At the PBEsol+U+V level, MgNb₂O₆ [Pbcn, #60] (element: Nb) shows an average Hubbard interaction ⟨U⟩ by the linear-response (LR) method of 4.04 eV, an average intersite interaction V with the ligands from linear-response theory of 1.07 eV and a d-state share of the valence band edge calculated with PBEsol+U+V of 2 %.
According to PBEsol+U+V, O₁₂V₅ [P2₁/c, #14] (element: V) has an average Hubbard interaction ⟨U⟩ by the linear-response (LR) method of 7.41 eV, an average intersite interaction V with the ligands from linear-response theory of 1.89 eV and a d-state share of the valence band edge calculated with PBEsol+U+V of 8 %.